According to r²SCAN, Rh3V2O10 (P42/mnm) has a net magnetization of 0.00 μB per atom. According to r²SCAN, MoMnLiO4F (P-1, No. 2) has a net magnetization of 0.00 μB per atom. According to r2SCAN+U, VNb2O4 (P1, No. 1) (remark: the magnetic order is undecided) has a net magnetization of 0.05 μB per atom. At the r2SCAN+U level, hexagonal FeLuO3 (P6_3cm, No. 185) shows a net magnetization of 0.00 μB per atom. Measurements on FeLuO3 (orthoferrite, Pnma) find a saturation moment per atom of 0.0108 μB (in a saturating field, weak ferromagnetic moment of canted antiferromagnet). At the r2SCAN+U level, NiLa2O5 (Cccm, No. 66) shows a net magnetization of 0.12 μB per atom. According to r2SCAN+U, CoLiBr2F (Ibam, No. 72) has a net magnetization of 0.00 μB per atom. At the r2SCAN+U level, α-gallium oxide (R-3c, No. 167) shows a net magnetization of 0.00 μB per atom. At the rev-vdW-DF2 level, FeTe2 (iron ditelluride) (P-3m1, No. 164) shows a net magnetization of 0.00 μB per atom. At the r²SCAN level, TiYN2 (P3, No. 143) shows a net magnetization of 0.00 μB per atom. At the r²SCAN level, RuHfCa2O6 (Cc, No. 9) shows a net magnetization of 0.20 μB per atom. At the r²SCAN level, V2La2Ge3 (Pm, No. 6) shows a net magnetization of 0.00 μB per atom. According to r²SCAN, Pt4Ta3C (P-1, No. 2) has a net magnetization of 0.00 μB per atom. At the r²SCAN level, Al2Fe21B6 (Fm-3m, No. 225) shows a net magnetization of 1.72 μB per atom. At the r2SCAN+rVV10 level, GeTaSe4 (P-6m2, No. 187) (remark: the magnetic order is undecided) shows a net magnetization of 0.00 μB per atom. According to r²SCAN, BaMnSc2S5 (Amm2) has a net magnetization of 0.00 μB per atom. According to r2SCAN+rVV10, Cd2Sn7 (P-43m) has a net magnetization of 0.00 μB per atom.